Calculated properties

r2SCAN meta-GGA run on Ge3 Hf3 N8 (space group No. 44), point defect C_{N} (next to 2 Ge and 2 Hf), 12.5% C finished: a = 6.016 Å, cell length b = 6.255 Å, c-axis length = 9.148 Å, average of the 4 shortest interatomic distances from the doping site = 2.145 Å, relative change in volume per atom = 2.595 %
DFT (PBEsol) run on Al2 Ga3 In1 Sb6 (space group No. 157) finished: atomic volume = 29.8 Å3/atom
DFT (PBEsol) run on As1 In3 P2 (space group No. 156) finished: calculated energy gap between occupied and unoccupied states = 0.138 eV
PBE+D3(BJ) run on Mg3CdF8 (space group P2/m), neutral Mg vacancy (site 2 of 2), 24-atom cell finished: calculated largest Eg near the Fermi energy = 4.655 eV, calculated energy gap between occupied and unoccupied states = 0.000 eV